Benchmark for NdCo3Ga2 (P6/mmm)

Lattice constant c: calculated: DFT (PBE) 3.843 Å | expt.: 4.105 Å (HoNi2.6Ga2.4 type)
Lattice constant a: calculated: DFT (PBE) 9.116 Å | expt.: 8.862 Å (HoNi2.6Ga2.4 type)